compound	symmetry	functional	remark	formation energy [eV per atom]
BeWO4	F-43m	PBEsol	-	-2.36
K$_{4}$HF$_{3}$	No. 221	PBEsol	-	-2.10
CuLaAs$_{2}$	No. 129	LDA	-	-0.90
Al$_{5}$PtTa$_{2}$	No. 123	PW91	doubtful: it includes the strain energy of another functional's geometry	-0.28
ordered Al$_{0.75}$In$_{0.25}$	No. 221	PET-OMAD-S (machine-learned potential)	-	0.13
AlTiC2	R-3m	PBE	-	-0.12
Cs$_{4}$ClF$_{3}$	No. 221	LDA	-	-2.56
Re$_{3}$Ta$_{2}$	No. 166	PBE+rVV10L	-	-0.18